Task: estimate the r2SCAN+rVV10 result for the reaction Sn* + CH3OH(g) → Sn(OCH3)* + H* (on O) at a top Sn atom (originally bonded to 5 O) on bare rutile-phase SnO2(110) slab (1.29 nm² cell) (remark: not checked against measurements; sensitive to the slab's thickness).
Answer: energy change on ligand uptake -2.07 eV

Task: estimate the rev-vdW-DF2//r2SCAN+rVV10 result for the reaction In* + F* + SiI4(g) → InI* + SiFI3(g) at a top In atom (originally bonded to 6 F) on InF3 surface with (01-12) orientation (1.17 nm² cell) (remark: not checked against measurements).
Answer: energy change on ligand uptake -1.15 eV

Task: estimate the ωB97M-V//r2SCAN+rVV10 result for the reaction Ti(CH3)* + F* + Al(CH3)3(g) → Ti(CH3)2* + AlF(CH3)2(g) at a top Ti atom (originally bonded to 4 O and 2 F) on fluorinated anatase TiO2(101), with 10.3 F per nm² (1.16 nm² cell) (remark: not checked against measurements; a state may be metastable).
Answer: energy change on ligand uptake 0.41 eV

Q: What does RPBE//r2SCAN+rVV10 give for the reaction Co* + pyridine(g) → Co(py)* (py = pyridine) at the added Co atom (originally bonded to 4 Cl) on CoCl2(10-14) with a single CoCl2 unit added (1.49 nm² cell) (remark: not checked against measurements; its electronic state is in doubt)?
A: The energy change on ligand uptake is -1.00 eV.